Simulation summary

[r2SCAN+rVV10] C6 Li1 Na5 O12 (#2): bulk modulus = 43 GPa
[r2SCAN+rVV10] Mo1 S8 Se8 Si7 (#1) (remark: the magnetic order is undecided): site magnetic moment (max.) = 1.17 μ_B, saturation magnetization = 0.04 T, energy by which FM order is favored over the best competing order = -1 meV per magnetic atom
[DFT-HSE06] Ge1 Ni2 Zn3 (#227): theoretical band gap = 0.00 eV
[r2SCAN+rVV10] HfMoCo2Si2 (Pmc21) (remark: the magnetic order is undecided): site magnetic moment (max.) = 0.41 μ_B, saturation magnetization = 0.00 T, abs((N_↑ − N_↓)/(N_↑ + N_↓)) at EF = 0.00 %, energy by which FM order is favored over the best competing order = -4 meV per magnetic atom
[DFT-r2SCAN] F48 Pb1 Sn8 Ti7 (#225): calculated density = 3.19 g/cm3, energy above the convex hull of competing phases = 104 meV atom⁻¹, cohesive energy of the solid = 4.66 eV per atom
[DFT (LDA)] Ir3 Sn7 (#229), (111) facet: specific surface energy = 0.96 J m⁻²
[DFT-r2SCAN] Pr2Co2Al (C2/c): enthalpy of formation = -0.12 eV per atom
[LAK] Al2 Mg23 P48 Sr47 (#6): cell volume per atom = 27.2 Å^3/atom
[DFT-r2SCAN] Lu5 N6 Ta1 (#12): shear elastic modulus = 167 GPa, modulus of elasticity = 397 GPa
[DFT-r2SCAN] K2 N12 W7 (#162): enthalpy of formation = -0.47 eV per atom
[DFT-r2SCAN] Bi1 Li7 Se2 (#139): enthalpy of formation = -1.08 eV per atom
[DFT-PBEsol] O7 Sb2 Sr2 (#227): shear elastic modulus = 85 GPa, modulus of elasticity = 212 GPa
[r2SCAN+rVV10] Cl5 In7 Te8 (#150): calculated density = 4.26 g/cm3, energy above the convex hull of competing phases = 132 meV atom⁻¹, cohesive energy of the solid = 2.89 eV per atom
[DD-r2SCANH with spin-orbit coupling] K2TiGeO5 (P4/nmm): bandgap difference (lowest direct − fundamental, DD-r2SCANH) = 0.13 eV
[r2SCAN+rVV10] Bi2 Mg5 Te2 (#164): enthalpy of formation = -0.59 eV per atom
[DFT-r2SCAN] N2 Ti1 Zn1 (#26): enthalpy of formation = -1.06 eV per atom
[DFT-r2SCAN] O8 Rh4 Zn1 (#44), (100) facet: vacuum work function = 5.17 eV
[DFT-r2SCAN] VFe3B4 (Pmmn): cell volume per atom = 8.3 Å^3/atom
[DFT-r2SCAN] In17 Mo2 O36 Pa1 Tc1 (#1) (remark: the magnetic order is undecided): site magnetic moment (max.) = 1.74 μ_B, saturation magnetization = 0.05 T, energy by which FM order is favored over the best competing order = 0.0 meV per magnetic atom
[DFT-r2SCAN] Ca1 N4 Na2 Os1 (#121): theoretical band gap = 2.20 eV
[r2SCAN+rVV10] Sc2GeSe4 (Fd-3m), no spin: theoretical min. direct gap = 0.94 eV
[r2SCAN+rVV10] Ba2 K2 O3 (#166): cell volume per atom = 20.9 Å^3/atom
[r2SCAN+rVV10] Ag1 Rh2 Se4 (#227): enthalpy of formation = -0.42 eV per atom
[DFT-r2SCAN] Ge2 La1 Ni2 (#139): net spin moment = 0.00 μB/atom